First-principles data

| crystal | case | method | remark | surface stress along the cell's 7.25 Å edge (positive if tensile) [N/m] | surface stress perpendicular to the cell's 7.25 Å edge (positive if tensile) [N/m] | magnitude of the shear surface stress along the cell's 7.25 Å edge [N/m] |
|---|---|---|---|---|---|---|
| freestanding HfO₂ membrane with (011) faces and 8 cation layers, derived from the antipolar orthorhombic Pbca polymorph | indexed on a 10.0 × 5.2 × 5.0 Å cell, with 6 H2O taken up on each face per 72 Å² cell | r2SCAN+rVV10 | not checked against measurements | 1.66 | -0.50 | 0.31 |